DFT results

Sc2CrSbO8 in Cmmm | r2SCAN+U | elastic constant (C11): 457 GPa | elastic constant (C12): 32.0 GPa | elastic constant (C13): 156 GPa | elastic constant (C22): 364 GPa | elastic constant (C23): 111 GPa | elastic constant (C33): 403 GPa
Cu₂ZrTe₃ in C2/m, No. 12 | r2SCAN+rVV10 | permittivity at 633 nm (ε1): 13 | permittivity at 633 nm (ε2): 11
Zr₂Pt₉Bi in P4/mmm, No. 123 | DFT (r2SCAN) | electrons per atom (filled shells, Zr 4d): 2.8 | band centre from the Fermi level (filled shells, Zr 4d): -4.25 eV | electrons per atom (filled shells, Pt 5d): 9.0 | band centre from the Fermi level (filled shells, Pt 5d): -3.82 eV | electrons per atom (filled shells, Bi 6s): 1.8 | band centre from the Fermi level (filled shells, Bi 6s): -11.76 eV
TiVS₂ in Pmma, No. 51 | DFT (r2SCAN) | resistivity times mean free path along worst axis: 51.2 ×10⁻¹⁶ Ω m²